| compound | symmetry | case | theory | remark | result |
|---|---|---|---|---|---|
| individual Co adatom on Cu(111) in the presence of 0.25 ML of coadsorbed Cl | - | - | r²SCAN+rVV10 | the added element's arrangement is assumed | distance to the nearest Cl atom (at its lowest site) 2.16 Å; height above the clean surface's outermost atom (at its lowest site) 0.14 Å; Bader charge (at its lowest site) 0.72 e; magnitude of its Hirshfeld spin moment (at its lowest site) 2.03 μB |
| gas-phase reaction [InMe2(OAc)]2 → 2 InMe2(OAc) | - | - | a collision-limit estimate on CCSD(T)//PBE0-D3(BJ) | not checked against measurements | log10 of an upper bound on the high-pressure rate constant in s⁻¹ (200 °C) 9.7; log10 of an upper bound on the high-pressure rate constant in s⁻¹ (300 °C) 11.5; log10 of an upper bound on the high-pressure rate constant in s⁻¹ (400 °C) 12.7 |
| TiSi₂ | Fddd, no. 70 | freestanding 0.87 nm thick membrane with (111) surface orientation, made, a the shortest and c the longest lattice parameter, 14-atomic-layer film, Si-terminated top and bottom by a cut 0.28 Å above the next Si layer, O coverage of 4.4 atoms/nm² as an ordered layer on the top face | r2SCAN | not checked against measurements; partly reconstructed from the ideal cut; for the clean film: partly reconstructed from the ideal cut | adsorption energy per O atom (against ½ O2, negative if bound, without zero-point energy) -3.88 eV |
| wurtzite-type Ga₀.₆₇Sc₀.₃₃N(0001) capacitor with C-terminated TaC(111) electrodes at zero bias | - | abrupt single-domain model, film of 8 cation layers, zigzag-chain ordering of the minority cation, NaCl-type TaC coherently strained to the film, at the interface where P points from the film into the electrode | r²SCAN+rVV10 | not checked against measurements | areal density of contacts from the film's Sc to the electrode's Ta 10.6 per nm²; shortest length of contacts from the film's Sc to the electrode's Ta 3.63 Å; mean length of contacts from the film's Sc to the electrode's Ta 3.64 Å |
| amorphous In-Ga-Zn oxide (In:Ga:Zn = 1:4:1) | - | Ga atom (bonded to 5 O; to 4 O without the defect; 2.39 Å from the defect) at an O vacancy holding two H (charge +2; as one H on metal and a hydroxyl; the missing O was bonded to 2 Ga and 1 Zn; nearest metals Ga at 1.8 Å, Ga at 1.9 Å, Zn at 2.6 Å, Ga at 2.9 Å and Ga at 3.7 Å) | r2SCAN | not checked against measurements; a learned potential made the glass; without the cell's charged background, about 0.2 eV higher per unit of positive charge; with the core hole its sign may differ | initial-state Ga 1s binding-energy shift (relative to its element's mean in the defect-free film) 0.46 eV; initial-state Ga 1s binding-energy shift (relative to the same atom without the defect) 0.21 eV |
| polar orthorhombic HfO₂ | Pca2₁, no. 29 | nitrogen-on-oxygen substitution (NO), charge +2, at a 3-fold site of O, C1 symmetry, local vibrational mode: the only one, mainly a stretch of O-N | r2SCAN | its lab check passed, but had no case like this | isotope shift of the harmonic wavenumber (¹⁵N in place of ¹⁴N at the defect's N) -17.1 cm-1; isotope shift of the harmonic wavenumber (¹⁸O in place of ¹⁶O at an O 1.41 Å from the defect's N) -23.8 cm-1 |
| Si(100)-2×1 with the dangling bond of every dimer atom saturated by one H | - | etch step I2(g) → I (held as an anion, near the surface but with no covalent bond to it) + I (on a further Si), with the surface's Si-Si parted, and Si-H formed (the first reaction of I2 near the Si-Si back bond of (*Si)SiI3; once the site has reacted with 2 HI), 1.18 nm² surface cell | HSE06-D3(BJ)//r²SCAN+rVV10 | its k-points omit Γ, so the gap may be too wide; the saddle covers only part of the step | calculated gap of the thin slab with its surface states (at the transition state) 1.67 eV |
| (001)-oriented polar orthorhombic Hf₀.₅Zr₀.₅O₂ (space group Pca2_1) between short-circuited titanium-terminated TiN(111) electrodes | - | 8 cation planes thick, ordered alloy, rock-salt TiN strained to fit the film, abrupt single-domain model, polarization counted from cubic fluorite, with 1/2 O removed and 1/2 F added for each outermost cation at its top interface | RPBE on r²SCAN+rVV10 geometries | not checked against measurements; such voltages were far off in lab checks, mostly with the wrong sign | built-in voltage (top electron barrier minus bottom, at zero displacement field) 0.20 V |
| corundum (Al₂O₃) | - | silicon-on-aluminum substitution (SiAl), μ_tot(q = +1) = 0 μB, μ_tot(q = 0) = 1 μB | HSE06 | one charge is never the lowest (negative U) | transition level above valence band (+1/0) 7.65 eV; transition level below conduction band (+1/0) 0.46 eV |
| zinc-blende CdTe | - | hydrogen-arsenic pair (Hᵢ–As_Te), ground-state configuration in each charge state | DD-r²SCAN | not checked against measurements | lowest principal value of the elastic dipole (positive if it expands the crystal) (charge 0) 0.1 eV; middle principal value of the elastic dipole (positive if it expands the crystal) (charge 0) 0.1 eV; highest principal value of the elastic dipole (positive if it expands the crystal) (charge 0) 0.7 eV |
| Ta2Si | I4/mcm | free-standing 0.63 nm diameter [100] nanowire, 12 atoms per repeat, as Ta8Si4 | RPBE on rescaled r²SCAN geometries | not checked against measurements | excess energy over the bulk crystal (0 K) 1.630 eV/atom; excess energy per nominal surface area (0 K) 2.52 J/m² |
| 3C-SiC (F-43m) with Be on 3.12% of the C sites (1.5×10²¹ cm⁻³) | - | periodic array of neutral dopants, at the undoped r2SCAN lattice, site symmetry -42m, no spin-orbit coupling | LAK on r²SCAN geometries | not checked against measurements; another form is close in energy, and other methods may prefer it; the valence band edge is ill-defined | calculated mean energy of the second-lowest minority-spin impurity band in the gap (above the valence band edge) 1.68 eV; calculated bottom of the second-lowest minority-spin impurity band in the gap (above the valence band edge) 1.39 eV; calculated top of the second-lowest minority-spin impurity band in the gap (above the valence band edge) 1.93 eV; filling of the second-lowest minority-spin impurity band in the gap 0.0 %; share on Be of the second-lowest minority-spin impurity band in the gap 26 %; share on Be's neighbors of the second-lowest minority-spin impurity band in the gap 34 % |
| adsorbed HF on Rh(111) with preadsorbed F at 9.9 atoms/nm² | - | surface cell area 1.01 nm² | RPBE//rev-vdW-DF2 | the same calculation in rev-vdW-DF2 missed its lab check on clean surfaces; an adsorbed state may be short-lived; it binds differently on the clean surface | change in adsorption energy from the clean surface (positive if weaker) -0.17 eV |
| Ti₂N | P4₂/mnm, no. 136 | helium trapped by the titanium vacancy, He coordinated by 3 N, vacancy formation energy included, He referenced to He gas and removed Ti to elemental Ti | r2SCAN | not checked against measurements | solution energy (without zero-point energy) 5.05 eV; solution energy (with zero-point energy) 5.13 eV |
| the gas-phase protolysis MoF6 + HBr → MoBrF5 + HF | - | - | r²SCAN-D4//ωB97X-D3(BJ) | the same calculation in ωB97M-V missed its lab check on activation energies; part of the path wasn't followed, so the barrier may be higher | activation enthalpy at 298 K (from separated reactants, singlet path) 76.7 kJ/mol |
| a-Al₂O₃-coated a-InGaZnO₄ | - | added N atom (bonded to 1 N at 1.56 Å, 1 Al at 1.84 Å and 1 In at 2.09 Å; 0.2 Å into the amorphous Al2O3 from the interface) at an O vacancy with 2 N in place of 2 O beside it (charge +2; 0.6 Å into the amorphous Al2O3 from the interface) in a stack | PBEsol ΔSCF on HSE06 geometries | atoms' shifts narrowly missed their lab check; one small model of the interface; includes a wider rearrangement of the stack; an unsure alignment; atoms move off their sites | core-level N 1s binding energy (on a scale that puts the mean O 1s line of the amorphous Al2O3 at 531 eV, calibrated to one measured line of each element) 397.98 eV |
| amorphous In-Ga-Zn oxide (In:Ga:Zn = 3:1:1) | - | 14 Zn atoms, defect-free, quenched sample 8 | LAK on r²SCAN geometries | such values missed their lab check; a learned potential made the glass | mean size of the quadrupole coupling C_Q of ⁶⁷Zn (over all) 22.7 MHz; mean size of the quadrupole coupling C_Q of ⁶⁷Zn (over the 9 bonded to 4 O) 23.1 MHz; mean size of the quadrupole coupling C_Q of ⁶⁷Zn (over the 3 bonded to 5 O) 14.3 MHz |
| bare Al(111) slab | - | C atom (in C2H6N; bonded to 3 H and N; one of 2 alike) of reacted Sn(NMe2)4 (split into C6H18N3Sn (on Al) and C2H6N (on Al)), adsorbed at a surface density of 0.91 × 10¹⁴ per cm² | RPBE ΔSCF on r²SCAN+rVV10 geometries | its lab check passed, but had no case like this; other products may be lower | core-level C 1s binding energy (from the Fermi level, calibrated to one measured line) 285.43 eV |
| 4H-SiC(0001), with one OH on each top Si atom | - | band of the Mo-O stretch of O bonded to Mo (mixed with the bend of OH bonded to Si; one mode per cell) at the reacting site after the step O-H* + MoO2Cl2 → O-MoO2Cl* + HCl, 1.0 nm² cell | rev-vdW-DF2 | an idealized termination; the product may have lower forms | mean length of the stretching bonds 1.704 Å |
| AlAs | F4̄3m, no. 216 | (111) facet, relaxed 1×1 slab, thickness 19.7 Å, interlayer spacing at the cut 2.46 Å, one side Al-terminated and the other As-terminated | r2SCAN | may depend on the slab's thickness | work function (on the side cut with Al outermost) 3.90 eV; work function (on the side cut with As outermost) 5.36 eV |
| amorphous oxide with a metal composition of In:Ga:Zn = 3:1:2 | - | O atom (of those within 4 Å) whose 1s level changes most at an O vacancy holding one H (charge -1; with two electrons trapped on metals) | LAK ΔSCF on r²SCAN geometries | not checked against measurements; a learned potential made the glass; without the cell's charged background, about 0.2 eV higher per unit of positive charge; most sites may ionize in a larger cell; some sites aren't minima in HSE06; some sites include a lasting rearrangement of the glass; most sites are probably less stable than at charge +1 | core-level O 1s binding-energy shift (relative to its element's mean in the defect-free film, mean over 22 sites) -0.41 eV; core-level O 1s binding-energy shift (relative to its element's mean in the defect-free film, lowest of 22 sites) -1.03 eV; core-level O 1s binding-energy shift (relative to its element's mean in the defect-free film, highest of 22 sites) 0.71 eV; core-level O 1s binding-energy shift (relative to its element's mean in the defect-free film, mean over the 4 sites where it's bonded to 2 In and 1 Ga) -0.06 eV; core-level O 1s binding-energy shift (relative to its element's mean in the defect-free film, mean over the 3 sites where it's bonded to 2 In, 1 Ga and 1 Zn) -0.23 eV; core-level O 1s binding-energy shift (relative to its element's mean in the defect-free film, mean over the 3 sites where it's bonded to 2 In and 1 Zn) -0.81 eV |
| reaction Ru(EtCp)(dmpd)* → Ru(EtCp)* + dmpd* on Ru(10-15) precovered with 5.9 CO per nm² | - | 1.69 nm² cell, dmpd: 2,4-dimethylpentadienyl | rev-vdW-DF2 | this method missed its lab check on clean surfaces' barriers; the barrier may be too high, as the path starts above the reactants' lowest state; the clean surface was searched harder than the layer; only an estimate, as no saddle converged | energy of the transition state less that on the clean surface, both relative to the gas 0.67 eV |
| clean (0001) surface of β-Si₃N₄ | - | C atom (bonded to N and 3 C) of intact adsorbed Ta(NtBu)(NEt2)3, adsorbed at a surface density of 0.67 × 10¹⁴ per cm² | r²SCAN ΔSCF on r²SCAN+rVV10 geometries | its lab check passed, but had no case like this; the surface is metastable, as it has a lower form | core-level C 1s binding energy (from the vacuum level of the adsorbate-free surface, calibrated to one measured line) 291.85 eV |
| bulk CrF3 | R-3c | etch reaction CrF3(s) + 3 HCl(g) → CrCl3(g) + 3 HF(g) | RPBE//r²SCAN+rVV10 | only r2SCAN+rVV10 has a lab check's verdict | overall reaction energy per atom removed 1.38 eV |
| Ge(111):H (1 H per top Ge) | - | etch step (*Ge)SiBr3 → *GeBr + SiBr2(g) (SiBr2 leaving), 1.25 nm² surface cell | RPBE//r²SCAN+rVV10 | not checked against measurements | reaction energy (to the adsorbed products, before desorption) 1.08 eV |
| fluorinated m-ZrO₂(1̄11) with 18.0 F/nm² | - | reaction ZrCl3* + F* → Zr vacancy + ZrFCl3(g) at a top Zr atom (originally bonded to 6 F; already out on the surface, 6.4 Å from its lattice site), surface: rebuilt, cell area: 1.33 nm² | r²SCAN+rVV10 | not checked against measurements; the surface has many rebuilt forms, and lower ones may exist; the surface is metastable, as it has a lower form | desorption energy of the etch product 2.39 eV |
| a-HfO₂-coated a-SiO₂ | - | Hf atom (bonded to 5 O at 1.96 to 2.28 Å and 2 H at 2.00 to 2.33 Å; bonded to the added H; 1.5 Å into the amorphous HfO2 from the interface) at an O vacancy with added 2 H (charge 0; 0.6 Å into the amorphous HfO2 from the interface) in a stack | r²SCAN ΔSCF on HSE06 geometries | atoms' shifts narrowly missed their lab check; one small model of the interface; includes a wider rearrangement of the stack; the frozen core made Hf's shifts 21% too large in test molecules | core-level Hf 4f binding-energy shift (relative to the mean line inside the amorphous HfO2 without the defect) -0.05 eV |
| near-interface O vacancy in a-SiO₂/β-Ga₂O₃(2̄01) | - | 5.7 Å into the amorphous SiO2 from interface 1, at a site bonded to 2 Si, Fermi level at the VBM of β-Ga2O3, against O2 molecules | HSE06 | one site in one model; not converged with the cell's size; not checked against measurements | formation energy (charge +2) 1.81 eV |
| the reaction AlI3* → AlI2* + I* on Al/Rh-terminated RhAl(110) precovered with 15.8 Rh per nm² | - | 1.01 nm² cell | harmonic transition-state theory on rev-vdW-DF2 | this method missed its lab check on clean surfaces' barriers; the surface itself rearranges; may be too fast, as any rise to the separated fragments isn't counted | log10 of the reaction probability per collision from the gas (300 °C) 0.0 |
| amorphous oxide with a metal composition of In:Ga:Zn = 2:3:1 | - | O atom (bonded to 2 In and 1 Ga; 3.02 Å from the defect) at an O vacancy holding two H (charge +2; as one H on metal and a hydroxyl; the missing O was bonded to 1 In, 2 Ga and 1 Zn; nearest metals Ga at 1.8 Å, Ga at 2.3 Å, In at 2.4 Å, Zn at 2.8 Å and Ga at 3.4 Å) | HSE06 on r²SCAN geometries | such values missed their lab check; a learned potential made the glass; the sign means little, as η is near 1 | quadrupole coupling C_Q of ¹⁷O 2.22 MHz |
| amorphous GaZnO_x (Ga/Zn = 5/1) | - | Ga atom (bonded to 6 O; to 5 O without the defect; 3.95 Å from the defect) at interstitial H (charge -1; as a hydroxyl; nearest metals Ga at 2.5 Å, Ga at 2.5 Å, Ga at 2.5 Å, Zn at 2.6 Å and Ga at 3.2 Å) | LAK on r²SCAN geometries | such values missed their lab check; a learned potential made the glass; metals trap two of the electrons | quadrupole coupling C_Q of ⁷¹Ga -19.6 MHz |
| polar orthorhombic (Pca21) Hf0.5Zr0.5O2 with Ho on 18.8% of the cation sites and compensating vacancies on 4.69% of the O sites | - | stress-free, one quasi-random Hf13Zr13Ho6O61 cell, single domain, axis 1 the long one and 3 along the polarization as counted from fluorite | r2SCAN | not checked against measurements; the polar phase is strongly distorted; a more distorted form of the stress-free polar phase is lower; functionals disagree widely | piezoelectric constant e33 -0.26 C/m² |